First-principles data

Q: What does DFT-r2SCAN give for BaRh<sub>2</sub>Zn<sub>3</sub> (Cmcm, #63)?
A: The plasma frequency is 2.49 eV, the rms Fermi velocity is 3.57 ×10⁵ m/s, the resistivity times mean free path is 30.9 ×10⁻¹⁶ Ω m², the lowest plasma frequency is 1.77 eV, the highest plasma frequency is 3.09 eV and the resistivity times mean free path along best axis is 22.1 ×10⁻¹⁶ Ω m².

Task: estimate the DFT-r2SCAN result for BaMg<sub>2</sub>RhZn (P4/mmm, #123).
Answer: plasma frequency 4.28 eV, rms Fermi velocity 5.63 ×10⁵ m/s, resistivity times mean free path 17.1 ×10⁻¹⁶ Ω m², lowest plasma frequency 4.25 eV, highest plasma frequency 4.34 eV and resistivity times mean free path along best axis 15.6 ×10⁻¹⁶ Ω m²

Task: estimate the DFT-r2SCAN result for NiPt5 (P4/mmm).
Answer: plasma frequency 7.10 eV, rms Fermi velocity 5.22 ×10⁵ m/s, resistivity times mean free path 5.97 ×10⁻¹⁶ Ω m², lowest plasma frequency 6.31 eV, highest plasma frequency 7.46 eV and resistivity times mean free path along best axis 5.50 ×10⁻¹⁶ Ω m²

Q: What does DFT-r2SCAN give for Zr3Ag4Zn2 (Cccm)?
A: The plasma frequency is 3.82 eV, the rms Fermi velocity is 5.51 ×10⁵ m/s, the resistivity times mean free path is 21.0 ×10⁻¹⁶ Ω m², the lowest plasma frequency is 2.20 eV, the highest plasma frequency is 5.83 eV and the resistivity times mean free path along best axis is 9.98 ×10⁻¹⁶ Ω m².

Task: estimate the DFT-r2SCAN result for Nb<sub>3</sub>MnB<sub>7</sub> (Cmcm, #63).
Answer: plasma frequency 2.95 eV, rms Fermi velocity 3.32 ×10⁵ m/s, resistivity times mean free path 20.4 ×10⁻¹⁶ Ω m², lowest plasma frequency 2.46 eV, highest plasma frequency 3.52 eV and resistivity times mean free path along best axis 14.2 ×10⁻¹⁶ Ω m²

Q: What does r2SCAN+rVV10 give for Y<sub>6</sub>PtTe<sub>3</sub>S<sub>2</sub> (C2/m, #12)?
A: The plasma frequency is 1.90 eV, the rms Fermi velocity is 3.31 ×10⁵ m/s, the resistivity times mean free path is 47.2 ×10⁻¹⁶ Ω m², the lowest plasma frequency is 1.76 eV, the highest plasma frequency is 2.13 eV and the resistivity times mean free path along best axis is 37.5 ×10⁻¹⁶ Ω m².

Q: What does DFT-r2SCAN give for rock-salt ErAs?
A: The plasma frequency is 2.03 eV, the rms Fermi velocity is 6.80 ×10⁵ m/s and the resistivity times mean free path is 82.6 ×10⁻¹⁶ Ω m².

Task: estimate the DFT-r2SCAN result for ScMn4As2 (P42/mnm).
Answer: plasma frequency 1.72 eV, rms Fermi velocity 2.02 ×10⁵ m/s, resistivity times mean free path 36.5 ×10⁻¹⁶ Ω m², lowest plasma frequency 1.35 eV, highest plasma frequency 1.87 eV and resistivity times mean free path along best axis 30.9 ×10⁻¹⁶ Ω m²

Task: estimate the DFT-r2SCAN result for CaPd<sub>6</sub>Au<sub>2</sub> (P4<sub>2</sub>/mnm, #136).
Answer: plasma frequency 3.66 eV, rms Fermi velocity 3.24 ×10⁵ m/s, resistivity times mean free path 14.5 ×10⁻¹⁶ Ω m², lowest plasma frequency 3.65 eV, highest plasma frequency 3.67 eV and resistivity times mean free path along best axis 13.5 ×10⁻¹⁶ Ω m²

Q: What does DFT-r2SCAN give for CaAu<sub>8</sub>Zn<sub>4</sub> (I4/mmm, #139)?
A: The plasma frequency is 6.11 eV, the rms Fermi velocity is 9.77 ×10⁵ m/s, the resistivity times mean free path is 13.5 ×10⁻¹⁶ Ω m², the lowest plasma frequency is 6.04 eV, the highest plasma frequency is 6.25 eV and the resistivity times mean free path along best axis is 12.9 ×10⁻¹⁶ Ω m².

Q: What does DFT-r2SCAN give for La<sub>2</sub>Ni<sub>3</sub>IrGe<sub>4</sub> (P-4m2, #115)?
A: The plasma frequency is 3.81 eV, the rms Fermi velocity is 4.36 ×10⁵ m/s, the resistivity times mean free path is 15.6 ×10⁻¹⁶ Ω m², the lowest plasma frequency is 2.21 eV, the highest plasma frequency is 4.40 eV and the resistivity times mean free path along best axis is 11.9 ×10⁻¹⁶ Ω m².

Q: What does DFT-r2SCAN give for ScPtZnIn (F-43m, #216)?
A: The plasma frequency is 4.81 eV, the rms Fermi velocity is 6.14 ×10⁵ m/s and the resistivity times mean free path is 13.7 ×10⁻¹⁶ Ω m².

Task: estimate the DFT-r2SCAN result for BaMgGa<sub>3</sub> (I-4m2, #119).
Answer: plasma frequency 4.05 eV, rms Fermi velocity 6.32 ×10⁵ m/s, resistivity times mean free path 20.4 ×10⁻¹⁶ Ω m², lowest plasma frequency 3.23 eV, highest plasma frequency 4.41 eV and resistivity times mean free path along best axis 18.3 ×10⁻¹⁶ Ω m²

Q: What does DFT-r2SCAN give for Nb2Fe3Sn (P63/mmc)?
A: The plasma frequency is 1.70 eV, the rms Fermi velocity is 1.71 ×10⁵ m/s, the resistivity times mean free path is 31.4 ×10⁻¹⁶ Ω m², the lowest plasma frequency is 1.64 eV, the highest plasma frequency is 1.73 eV and the resistivity times mean free path along best axis is 30.0 ×10⁻¹⁶ Ω m².

Q: What does r2SCAN+rVV10 give for Sr2N (R-3m)?
A: The plasma frequency is 2.62 eV, the rms Fermi velocity is 5.14 ×10⁵ m/s, the resistivity times mean free path is 36.8 ×10⁻¹⁶ Ω m², the lowest plasma frequency is 1.00 eV, the highest plasma frequency is 3.13 eV and the resistivity times mean free path along best axis is 25.8 ×10⁻¹⁶ Ω m².

Q: What does DFT-r2SCAN give for Y3HfRu4 (P4/mmm)?
A: The plasma frequency is 5.81 eV, the rms Fermi velocity is 6.91 ×10⁵ m/s, the resistivity times mean free path is 10.4 ×10⁻¹⁶ Ω m², the lowest plasma frequency is 5.08 eV, the highest plasma frequency is 6.15 eV and the resistivity times mean free path along best axis is 9.40 ×10⁻¹⁶ Ω m².

Q: What does DFT-r2SCAN give for YTiIr<sub>2</sub>Al (I-4m2, #119)?
A: The plasma frequency is 3.63 eV, the rms Fermi velocity is 3.53 ×10⁵ m/s, the resistivity times mean free path is 14.3 ×10⁻¹⁶ Ω m², the lowest plasma frequency is 3.29 eV, the highest plasma frequency is 3.79 eV and the resistivity times mean free path along best axis is 12.7 ×10⁻¹⁶ Ω m².

Q: What does DFT-r2SCAN give for MgRuGe (I4mm)?
A: The plasma frequency is 1.53 eV, the rms Fermi velocity is 3.53 ×10⁵ m/s, the resistivity times mean free path is 91.0 ×10⁻¹⁶ Ω m², the lowest plasma frequency is 1.39 eV, the highest plasma frequency is 1.77 eV and the resistivity times mean free path along best axis is 77.6 ×10⁻¹⁶ Ω m².

Q: What does DFT-r2SCAN give for CaAs<sub>2</sub> (Cmcm, #63)?
A: The plasma frequency is 4.43 eV, the rms Fermi velocity is 9.94 ×10⁵ m/s, the resistivity times mean free path is 30.6 ×10⁻¹⁶ Ω m², the lowest plasma frequency is 0.92 eV, the highest plasma frequency is 6.13 eV and the resistivity times mean free path along best axis is 17.3 ×10⁻¹⁶ Ω m².

Q: What does DFT-r2SCAN give for Zn<sub>8</sub>In (I4/mmm, #139)?
A: The plasma frequency is 10.92 eV, the rms Fermi velocity is 15.6 ×10⁵ m/s, the resistivity times mean free path is 6.69 ×10⁻¹⁶ Ω m², the lowest plasma frequency is 10.83 eV, the highest plasma frequency is 11.09 eV and the resistivity times mean free path along best axis is 6.53 ×10⁻¹⁶ Ω m².

Task: estimate the DFT-r2SCAN result for Ca<sub>2</sub>PdAg<sub>3</sub> (Cm, #8).
Answer: plasma frequency 4.57 eV, rms Fermi velocity 7.22 ×10⁵ m/s, resistivity times mean free path 18.0 ×10⁻¹⁶ Ω m², lowest plasma frequency 4.06 eV, highest plasma frequency 4.87 eV and resistivity times mean free path along best axis 15.6 ×10⁻¹⁶ Ω m²

Q: What does DFT-r2SCAN give for SrLaPd<sub>4</sub> (F-43m, #216)?
A: The plasma frequency is 3.64 eV, the rms Fermi velocity is 3.84 ×10⁵ m/s and the resistivity times mean free path is 15.4 ×10⁻¹⁶ Ω m².

Task: estimate the DFT-r2SCAN result for Ag3GeS4 (I-42m).
Answer: plasma frequency 2.18 eV, rms Fermi velocity 1.99 ×10⁵ m/s, resistivity times mean free path 22.3 ×10⁻¹⁶ Ω m², lowest plasma frequency 2.05 eV, highest plasma frequency 2.25 eV and resistivity times mean free path along best axis 19.7 ×10⁻¹⁶ Ω m²

Q: What does DFT-r2SCAN give for Sr<sub>8</sub>AgSn<sub>2</sub> (C2/m, #12)?
A: The plasma frequency is 1.29 eV, the rms Fermi velocity is 2.71 ×10⁵ m/s, the resistivity times mean free path is 88.6 ×10⁻¹⁶ Ω m², the lowest plasma frequency is 0.91 eV, the highest plasma frequency is 1.76 eV and the resistivity times mean free path along best axis is 52.6 ×10⁻¹⁶ Ω m².

Q: What does DFT-r2SCAN give for Ba<sub>12</sub>RhPd<sub>6</sub> (R-3, #148)?
A: The plasma frequency is 1.81 eV, the rms Fermi velocity is 2.64 ×10⁵ m/s, the resistivity times mean free path is 42.0 ×10⁻¹⁶ Ω m², the lowest plasma frequency is 1.67 eV, the highest plasma frequency is 1.87 eV and the resistivity times mean free path along best axis is 39.7 ×10⁻¹⁶ Ω m².

Task: estimate the DFT-r2SCAN result for BaSr<sub>2</sub>LaPd (P4/mmm, #123).
Answer: plasma frequency 2.12 eV, rms Fermi velocity 3.20 ×10⁵ m/s, resistivity times mean free path 36.3 ×10⁻¹⁶ Ω m², lowest plasma frequency 1.97 eV, highest plasma frequency 2.40 eV and resistivity times mean free path along best axis 27.2 ×10⁻¹⁶ Ω m²

Q: What does DFT-r2SCAN give for Pr<sub>11</sub>Ni<sub>4</sub>In<sub>9</sub> (Cmmm, #65)?
A: The plasma frequency is 2.23 eV, the rms Fermi velocity is 2.81 ×10⁵ m/s, the resistivity times mean free path is 31.7 ×10⁻¹⁶ Ω m², the lowest plasma frequency is 1.47 eV, the highest plasma frequency is 3.14 eV and the resistivity times mean free path along best axis is 16.2 ×10⁻¹⁶ Ω m².

Q: What does DFT-r2SCAN give for ZrPd<sub>7</sub>Ga<sub>2</sub> (I4/mmm, #139)?
A: The plasma frequency is 3.36 eV, the rms Fermi velocity is 4.41 ×10⁵ m/s, the resistivity times mean free path is 23.3 ×10⁻¹⁶ Ω m², the lowest plasma frequency is 2.31 eV, the highest plasma frequency is 3.78 eV and the resistivity times mean free path along best axis is 18.5 ×10⁻¹⁶ Ω m².

Task: estimate the DFT-r2SCAN result for Hf4MnIr2 (R-3m).
Answer: plasma frequency 4.32 eV, rms Fermi velocity 4.95 ×10⁵ m/s, resistivity times mean free path 13.8 ×10⁻¹⁶ Ω m², lowest plasma frequency 4.13 eV, highest plasma frequency 4.42 eV and resistivity times mean free path along best axis 12.9 ×10⁻¹⁶ Ω m²

Task: estimate the DFT-r2SCAN result for CaAuGaAl (Amm2).
Answer: plasma frequency 4.35 eV, rms Fermi velocity 7.48 ×10⁵ m/s, resistivity times mean free path 20.6 ×10⁻¹⁶ Ω m², lowest plasma frequency 3.38 eV, highest plasma frequency 5.37 eV and resistivity times mean free path along best axis 13.9 ×10⁻¹⁶ Ω m²

Task: estimate the DFT-r2SCAN result for Hf3Si (I4/mmm).
Answer: plasma frequency 4.08 eV, rms Fermi velocity 4.90 ×10⁵ m/s, resistivity times mean free path 15.4 ×10⁻¹⁶ Ω m², lowest plasma frequency 3.45 eV, highest plasma frequency 4.36 eV and resistivity times mean free path along best axis 14.0 ×10⁻¹⁶ Ω m²

Task: estimate the DFT-r2SCAN result for Y3Ag2Zn4 (C2/m).
Answer: plasma frequency 4.45 eV, rms Fermi velocity 4.77 ×10⁵ m/s, resistivity times mean free path 13.0 ×10⁻¹⁶ Ω m², lowest plasma frequency 4.28 eV, highest plasma frequency 4.55 eV and resistivity times mean free path along best axis 12.1 ×10⁻¹⁶ Ω m²